Calculated properties

Crystal; Method; Remark; Reaction energy (each species adsorbed separately) [eV]
reaction Si3H8* → SiH3SiH2* + SiH3* on Si-terminated PtSi(011) (axes b < a < c); optB88-vdW//rev-vdW-DF2; not checked against measurements; -1.52